GaMg4P6Rh6(111) (Im-3m) was studied in RPBE, where its adsorption energy of atomic oxygen at the GGA-RPBE level equals -0.12 eV, its RPBE Ead(CO) equals -1.13 eV and its ΔE(*O) − ΔE(*CO) (GGA-RPBE) equals 1.01 eV.

L21 GaNi2Ti(110) (slab: large) was studied in RPBE, where its adsorption energy of atomic oxygen at the GGA-RPBE level equals -1.50 eV.

LiO4Pd3(001) (Pmmm) was studied in RPBE, where its adsorption energy of atomic oxygen at the GGA-RPBE level equals 3.51 eV, its adsorption energy of atomic chlorine at the GGA-RPBE level equals 0.32 eV and its RPBE adsorption energy difference E_ads(O) − E_ads(Cl) equals 3.19 eV.

Within RPBE, the (10-11) surface of Mn9Pd10Ge8 (R3) is found to have an adsorption energy of atomic oxygen at the GGA-RPBE level of 0.40 eV.

Cu14H16Ni15Ti(001) (P4) was studied in RPBE, where its adsorption energy of atomic oxygen at the GGA-RPBE level equals -0.29 eV, its RPBE Ead(CO) equals -0.97 eV and its ΔE(*O) − ΔE(*CO) (GGA-RPBE) equals 0.68 eV.

AgAu3Ni2Pd4(001) (C2/m) (slab: large) was studied in RPBE, where its adsorption energy of atomic oxygen at the GGA-RPBE level equals 2.76 eV, its RPBE Ead(OOH) equals 4.39 eV and its ΔE(*O) − ΔE(*OOH) (GGA-RPBE) equals -1.63 eV.

Within RPBE, the (10-10) surface of CuSb (P63/mmc) is found to have an adsorption energy of atomic oxygen at the GGA-RPBE level of 1.56 eV.

Within RPBE, Al2GeZr(112) (I4/mmm) is found to have an adsorption energy of atomic oxygen at the GGA-RPBE level of -1.24 eV.